Computed values

- α-cristobalite SiO2 (101) with silanol number α_OH = 4.9 nm⁻² (single silanols), surface O atom (bonded to H and Si, and to Al of the adsorbate; level with the adsorbate-free surface's top heavy atom) beside intact adsorbed Al(OiPr)3, coverage 0.61 per nm²: HSE06 ΔSCF on r2SCAN+rVV10 geometries (remark: its lab check passed, but had no case like this) binding energy E_b of the oxygen 1s level with respect to the vacuum level of the surface without adsorbates (calibrated to one measured line) 539.85 eV, E_B(O 1s) − E_B(substrate O 1s) 1.90 eV